First-principles data

formula  symmetry  system  method  remark  formation energy with the Fermi level at midgap [eV]  stable charge state q at midgap EF [e]
monoclinic HfO2  P21/c  Fe on Hf's site, with the pure elements as reservoirs  rev-vdW-DF2 with HSE06 band edges  not checked against measurements  7.27  -1